First-principles data

- monoclinic HfO2 (space group P21/c), Sr on Hf's site next to interstitial Li, net spin 0 μB at charge +1 and 1 μB at charge 0: HSE06 (remark: one charge is never the lowest (negative U); the host also self-traps holes; such energies were too low in their lab check) Franck-Condon photoionization energy for hole release from charge +1 5.58 eV
- bare Ni(111), ordered monolayer of the phosphonic acid C11H26NO3P (R-PO(OH)2 → RPO3H* + ½ H2, R = 11-aminoundecyl), 4.81 molecules per nm², 1 per cell: rev-vdW-DF2 (remark: not checked against measurements) energy change per molecule on reaction of the gas with the uncoated surface (negative if energy is released) -2.43 eV, reaction energy per unit area relative to the uncoated surface and gas-phase molecules (negative = favorable) -11.7 eV/nm², work function of the surface without the monolayer 5.36 eV
- a-InZnO (In:Zn = 2:1), O atom (neighbours Zn at 2.16 Å (which has 4 O), In at 2.26 Å (6 O), In at 2.32 Å (6 O), In at 2.32 Å (6 O)), quenched sample no. 6, free of defects, convolved with a 1 eV broadening function, energies calibrated on the observed peak of ZnO: r2SCAN with a full core hole (remark: such values missed their lab check; a learned potential made the glass) O K-edge absorption threshold (taken at a cross-section of 0.25 Mb) 531.10 eV, centroid energy of the O K-edge absorption spectrum between 528 and 548 eV 537.78 eV, O K-edge NEXAFS peak position (1st of 3) 532.7 eV, absorption peak position E<sub>peak</sub> at the O K edge (peak 2 of 3) 537.2 eV, oxygen K-edge NEXAFS peak position (3rd peak out of 3) 545.3 eV
- rutile GeO<sub>2</sub> (space group P4<sub>2</sub>/mnm), Y<sub>Ge</sub> defect, charge +1, spin 1, about C2v symmetry, nucleus: O with 2 Ge at 1.82 Å and 1 Y at 2.11 Å, 2.88 Å from the atom with the most spin, mean of 2 alike: HSE06 ¹⁷O Fermi contact term -2.22 MHz, ¹⁷O anisotropic HFCC A<sub>aniso</sub> (A∥ = A<sub>iso</sub> + 2A_aniso) -1.70 MHz, atomic spin population (Voronoi partitioning) 0.021 electrons, integrated s spin density inside the atomic PAW sphere 0.001 electrons, N<sub>p</sub>↑ − N<sub>p</sub>↓ in the atom's PAW sphere 0.020 electrons
- non-crystalline In–Ga–Zn oxide with [In]:[Ga]:[Zn] = 1:1:2, Ga atom (bonded to 4 O; 3.52 Å from the defect) at interstitial H (charge -1; as H on metal; nearest metals Zn at 1.8 Å, Zn at 1.8 Å, Zn at 2.5 Å, Zn at 2.7 Å and In at 3.0 Å): HSE06 on r2SCAN geometries (remark: such values missed their lab check; a learned potential made the glass; usually not the lowest form at this charge) nuclear quadrupole coupling constant C_Q of ⁷¹Ga -12.0 MHz
- amorphous InGaZnO<sub>4</sub>, O atom (neighbours In at 2.08 Å (which has 5 O), In at 2.12 Å (4 O), In at 2.38 Å (4 O); H at 2.25 Å; 2.16 Å from the defect) at an O vacancy with one H 3.5 Å away (charge -1; as H on metal; the missing O was bonded to 3 In and 1 Ga; the metals nearest to the vacant site are In at 1.6 Å, In at 1.8 Å, In at 2.2 Å, Zn at 3.5 Å and Ga at 3.6 Å): HSE06 on r2SCAN geometries (remark: such values missed their lab check; a learned potential made the glass; metals trap two of the electrons, and in HSE06 such forms are almost never as stable as charge +1) ¹⁷O quadrupolar coupling constant C_Q 5.14 MHz, electric-field-gradient (EFG) asymmetry η 0.35
- a-GaZnO (Ga:Zn = 1:2), Zn atom (bonded to 4 O at 1.90 to 2.23 Å), sample 6, generated by quenching, no defect introduced: HSE06 on r2SCAN geometries (remark: such values missed their lab check; a learned potential made the glass) ⁶⁷Zn C_Q 38.0 MHz
- wurtzite ZnO co-doped with Li (16.7% of cation sites) and Ga (16.7% of cation sites), cell and ions relaxed to zero stress, single Zn<sub>32</sub>Li<sub>8</sub>Ga<sub>8</sub>O<sub>48</sub> SQS cell: LDA (remark: not checked against measurements) ε<sub>⊥</sub>^S (static, E ⊥ c) 9.26, static dielectric constant parallel to c at constant strain, ε<sub>∥</sub>^S 9.94
- diamond(111), with one H on each top C atom, etch step (*C)3CH + H2O(g) → (*C)2CH(OH) + *CH (H2O breaking the C-C back bond), 0.88 nm² cell: HSE06-D3(BJ)//r2SCAN+rVV10 with a CCSD(T) cluster correction (remark: not checked against measurements) adsorption energy ΔE<sub>ads</sub> of the unreacted species (more negative = more strongly bound) -0.10 eV, reaction energy ΔE<sub>r</sub> (product relative to isolated reactants) 5.46 eV
- unsupported (101) nanosheet comprising 8 cationic layers of orthorhombic Pca21-Hf<sub>0.5</sub>Zr<sub>0.5</sub>O<sub>2</sub>, polar c axis, layer-by-layer Hf/Zr ordering, coverage of 3 H<sub>2</sub>O on each face with 1 H⁺ relocated from the positive to the negative face, both per 37 Å²: r2SCAN on r2SCAN+rVV10 geometries (remark: not checked against measurements; sensitive to the arrangement of H) vacuum level step across the film (positive-polarization side minus negative-polarization side) 0.01 eV
- a Ga vacancy near the interface of SiO2 on GaN(1-100), 6.3 Å into the GaN from interface 1, at a site bonded to 4 N: HISS (remark: one site in one model; shallow levels aren't counted; the defect moves or rebonds away from this site; a broken-symmetry spin state) thermodynamically stable charge state for E<sub>F</sub> at the GaN valence band maximum 4 e, stable defect charge state at E<sub>F</sub> = E<sub>C</sub> of GaN -3 e
- non-crystalline In–Ga–Zn oxide with [In]:[Ga]:[Zn] = 10:1:1, O atom (bonded to 4 In; 2.99 Å from the defect) at interstitial H (charge -1; as a hydroxyl; nearest metals In at 2.6 Å, In at 2.6 Å, In at 2.8 Å, In at 2.9 Å and Zn at 2.9 Å): LAK on r2SCAN geometries (remark: such values missed their lab check; a learned potential made the glass; metals trap two of the electrons, and in HSE06 such forms are almost never as stable as charge +1; includes a lasting rearrangement of the glass) ¹⁷O quadrupolar coupling constant C_Q 1.54 MHz
- the aqueous cleavage of the Si-N bond of SiF3-N(CH3)SiH3 (a cluster model of SiCN) by H3PO4, 3 further explicit waters, etchant at 1 mol/L, associative path: r2SCAN-D4/SMD//B3LYP-D4 (remark: this method missed its lab check; the change with temperature is unreliable; rough, as its top isn't a saddle; ωB97M-V's Si-N barriers are far below those from measured etch rates) log10 k (Eyring, per bond, k in s⁻¹, 80 °C, 1 M etchant) 6.2, log10 k (Eyring, per bond, k in s⁻¹, 160 °C, 1 M etchant) 5.6
- diffusion of the pair of substitutional S and a vacancy on Si sites along the Σ3 (112)[1-10] symmetric tilt grain boundary in fluorite CoSi2: RPBE (remark: not checked against measurements) E<sub>m</sub> along [1-10] 1.44 eV, E<sub>m</sub> along [11-1] 2.19 eV, lowest activation energy for migration along the boundary minus that in the bulk -0.29 eV, migration barrier in the easiest direction minus the bulk's, plus the segregation energy -1.15 eV
- a-GaZnO (Ga:Zn = 5:1), O atom (bonded to 2 Ga and 1 Zn at 1.81 to 2.07 Å), sample 7, generated by quenching, no defect introduced: r2SCAN (remark: such values missed their lab check; a learned potential made the glass; the sign means little, as η is near 1) ¹⁷O quadrupolar coupling constant C_Q -5.28 MHz, electric-field-gradient (EFG) asymmetry η 0.98
- Ga1 N1 (space group P6<sub>3</sub>mc), ordered alloy with B on 1 of 8 Ga sites, B4 parent lattice, cell formula Ga<sub>7</sub>BN<sub>8</sub>, cell symmetry P3m1, total charge 0, tensile axis [0001], uniaxial stress conditions: r2SCAN transverse strain ε_[2-1-10] under an applied tensile strain of 8.4% -1.2 %, transverse strain ε_[2-1-10] under an applied tensile strain of 8.8% -1.2 %, transverse strain ε_[2-1-10] under an applied tensile strain of 10% -1.3 %
- PF<sub>3</sub>-precovered (1.7 nm⁻²), Si-terminated NiSi<sub>2</sub>(111) with adsorbed SiH<sub>2</sub>Cl<sub>2</sub>, 1.15 nm² surface supercell: rev-vdW-DF2 (remark: an adsorbed state may be short-lived) net QTAIM charge on the adsorbate -0.04 e, work-function difference between the surface with and without the adsorbate -0.07 eV, wavenumber of the stiffest harmonic adsorbate mode 2219 cm^-1
- Si–O bond cleavage in Si(OH)<sub>2</sub>F-OSiH<sub>3</sub> (a cluster model of SiO<sub>2</sub>) by HF<sub>2</sub>⁻ in aqueous solution, associative pathway, 6 additional explicit waters, etchant concentration 1 mol/L: ωB97M-V/SMD//B3LYP-D4 (remark: this method missed its lab check) ΔG of the reactant complex vs. separated reactants (25 °C) 19.9 kJ/mol, Gibbs free energy of the first transition state (Si-F bond formation) relative to the separated reactants at 25 °C 37.1 kJ/mol, Gibbs free energy of the first intermediate (adduct) relative to the separated reactants at 25 °C 13.5 kJ/mol, Gibbs free energy change from the separated reactants to the second intermediate, an adduct, at 25 °C 28.0 kJ/mol, ΔG(separated reactants → Si-O cleavage TS3) at 25 °C 30.5 kJ/mol, ΔG<sub>PC</sub> relative to isolated reactants (T = 25 °C) 12.2 kJ/mol
- planar-constrained hexagonal h-AlN with 16.7% of the cations replaced by Ca and 16.7% by Si, film constrained in plane to the (0001) net of the wurtzite phase, equibiaxial strain -1%, alloy modeled by one Al<sub>32</sub>Ca<sub>8</sub>Si<sub>8</sub>N<sub>48</sub> SQS: HSE06 on r2SCAN+rVV10 geometries (remark: not checked against measurements) energy of the highest occupied state measured from the wurtzite film's, with the anions as the common reference -0.08 eV, conduction band minimum relative to that of the wurtzite film, aligned at the anions -0.76 eV
- MoOBr<sub>2</sub> adsorbed on O-precovered (11.8 nm⁻²) Si-terminated Mo<sub>3</sub>Si(110), 1.35 nm² surface supercell: rev-vdW-DF2 (remark: this method missed its lab check on clean surfaces; the surface itself rearranges; the layer rearranges into a higher form than its reference, and a lower one may exist; the layer has a lower arrangement that the search missed) ΔE<sub>ads</sub> (negative for stable adsorption) -2.51 eV, shift in adsorption energy vs. the clean surface (positive if weaker) 1.69 eV
- surface reaction Si<sub>2</sub>H<sub>6</sub>(ads) → 2 SiH<sub>3</sub>(ads) on the Si-terminated (210) face of HfSi (lattice parameters b < c < a): rev-vdW-DF2 (remark: this method missed its lab check; an adsorbate has partly split) activation barrier relative to the adsorbed reactant 0.61 eV
- Re (space group P6<sub>3</sub>/mmc), F<sub>i</sub> defect, in equilibrium with F<sub>2</sub> at 1 bar, compound phases excluded: r2SCAN+rVV10 on rescaled r2SCAN geometries (remark: not checked against measurements) log₁₀ solubility of F (F/host atomic ratio) at 100 °C -28.6, log₁₀ solubility of F (F/host atomic ratio) at 400 °C -17.8, log₁₀ solubility of F (F/host atomic ratio) at 800 °C -12.8
- an O vacancy in amorphous In-Sn oxide (In:Sn = 9:1), Fermi level at the conduction band minimum, against ½O2: r2SCAN (remark: a learned potential made the glass; not checked against measurements; some of its traps are shallow in r2SCAN, and may ionise in a larger cell; at some sites another trap is over 1 eV lower) formation energy standard deviation among defect sites, charge 0 0.60 eV
- rutile TiO2 with 2 In for Ti and 1 O vacancy in 24 formula units, lowest arrangement found, stress-free, space group P1, the ideal rutile cell's axes a ≤ b: PBEsol (remark: not checked against measurements; the rutile cell can't hold a distortion that may lower it) unit-cell dimension a 4.626 Å, b-axis length 4.629 Å, lattice parameter c 2.981 Å, cell volume per formula unit 31.92 Å3, largest cell-angle deviation Δθ<sub>max</sub> from 90° 1.3 °
- non-crystalline In–Ga–Zn oxide with [In]:[Ga]:[Zn] = 2:1:2, Ga atom (bonded to 4 O; 2.69 Å from the defect) at an O vacancy holding one H (charge -1; as H on metal; the missing O was bonded to 1 In, 1 Ga and 1 Zn; nearest metals Ga at 1.5 Å, Zn at 1.9 Å, In at 2.0 Å, Zn at 3.4 Å and Zn at 3.7 Å): LAK on r2SCAN geometries (remark: such values missed their lab check; a learned potential made the glass; it may ionize in a larger cell; metals trap two of the electrons, and in HSE06 such forms are almost never as stable as charge +1) nuclear quadrupole coupling constant C_Q of ⁷¹Ga 11.1 MHz
- fifth transition state in the aqueous cleavage of the Si-H bond of SiH(NH2)2-H (a cluster model of hydrogen-rich nitride or polysilazane) by water, 3 further explicit waters, in pure water, associative path; at this point: Si-H breaks: ωB97M-V/SMD//B3LYP-D4 Wiberg bond index of the Si–H bond to the leaving group 0.20, central Si atomic charge (IAO) 1.51 e, q<sub>IAO</sub>(leaving H) -0.48 e
- shorted capacitor of monoclinic (P21/c) ZrO2 (001) between Ni(001) electrodes, single-domain abrupt model, 8 cation planes, clamped to the polar phase's lattice, twofold axis a along the polar phase's long axis, fcc Ni strained to the film: r2SCAN+rVV10 (remark: the same calculation in HSE06 missed its lab check) electron barrier height averaged over both interfaces 1.10 eV, mean VBO of the two electrode interfaces (E<sub>F</sub> − E<sub>V</sub>) 3.10 eV
- dissociation of adsorbed CH<sub>2</sub>NH into adsorbed CH<sub>2</sub> and NH on the (101) surface of θ-CuAl<sub>2</sub>, Al/Cu-terminated: rev-vdW-DF2 (remark: this method missed its lab check) activation barrier relative to the adsorbed reactant 1.33 eV, transition-state energy referenced to the vapour-phase reactant -0.34 eV
- reaction TiCpCl3* → Ti(cyclo[CCHCHCHCH])Cl3* + H* on Si-terminated C54-TiSi2(111) precovered with 17.6 Ti per nm², 1.36 nm² surface supercell: r2SCAN+rVV10//rev-vdW-DF2 (remark: the same calculation in rev-vdW-DF2 missed its lab check on clean surfaces' barriers; the program warned about an electronic state; an adsorbed state may be short-lived; it may split as it lands; only an estimate, as no saddle converged; further bonds break past the saddle) activation barrier relative to the adsorbed reactant 0.49 eV
- non-crystalline In–Ga–Zn oxide with [In]:[Ga]:[Zn] = 3:2:1, O atom (bonded to 3 In and 1 Zn at 1.96 to 2.22 Å), sample 5, generated by quenching, no defect introduced: HSE06 on r2SCAN geometries (remark: such values missed their lab check; a learned potential made the glass) ¹⁷O quadrupolar coupling constant C_Q 1.93 MHz
- solid Os(tmeda)(acac)2, molecular crystal, space group P-1, 2 formula units per primitive cell, hypothetical packing copied from the Ru analogue: rev-vdW-DF2 ⟨Os–O⟩ 2.044 Å, ⟨Os–N⟩ 2.159 Å, intermolecular d<sub>min</sub>(H···H) 2.12 Å, shortest C···H contact between neighbouring molecules 2.75 Å, shortest O···H contact between neighbouring molecules 2.54 Å
- single iridium adatom at a close-packed step of V(110): RPBE (remark: the same calculation in r2SCAN+rVV10 missed its lab check on metal adatoms; the program warned about an electronic state) ΔE<sub>ads</sub> at the bottom of the step, from the free atom (negative for exothermic adsorption) -7.827 eV